First-principles data

| crystal | space group | case | method | remark | computed band-gap energy [eV] |
|---|---|---|---|---|---|
| Ga5AlN6 | P3m1 | -1% uniaxial strain along [11-20] | PBE0@PBE | - | 4.12 |
| tetragonal SrC$_2$ | - | -3% strain applied along the [110] axis | PBEsol+D4 | - | 1.26 |
| SrIn2 | P63/mmc | -1% uniaxial strain along [1-100] | PW91 | - | 0.00 |
| CdHgBr$_4$ | C2/m, monoclinic | fixed CdHgCl$_4$ cell | PBEsol0 | - | 3.21 |
| Bi$_2$Sb$_4$Te$_9$ | P-3m1, trigonal | -4.5% equibiaxial strain in (0001), other strain components zero | hybrid DFT (HSE06) | - | 0.00 |
| Cu$_2$PbGeSe$_4$ | I-4, tetragonal | -4.5% equibiaxial strain in (001), other strain components zero | PBE+D3(BJ) | - | 0.00 |
| BiSb$_3$SeTe$_5$ | R3m, rhombohedral | - | PBEsol0 | - | 0.72 |
| InScN$_2$ | P3m1, trigonal | - | B3LYP | - | 2.72 |
| HfGeSi$_4$N$_8$ | Pm, monoclinic | (001) biaxial strain, ε = -2.4% | DFT-PBEsol | - | 2.52 |
| MgScAlO$_4$ | R3m, rhombohedral | (0001) biaxial strain, ε = +1% | DFT-PBE | - | 4.11 |
| CuAu-ordered GaAlAs$_2$ | P-4m2, tetragonal | - | GW (G0W0@PBE) | - | 1.77 |
| GeSi$_3$ | Fmm2, orthorhombic | - | DFT (LDA) | doubtful: the gap is so narrow that the bands may be crossed or inverted | 0.07 |
| SnGeS2 | P4/mmm | - | PBEsol+SOC | - | 0.00 |
| MgLaLuO$_4$ | I4mm, tetragonal | - | DFT-PBEsol | - | 2.81 |
| MoTi$_2$Al$_6$ | C222, orthorhombic | - | PBEsol+SOC | - | 0.00 |
| CsPt$_2$S$_3$ | R-3m, rhombohedral | - | rSCAN | - | 1.46 |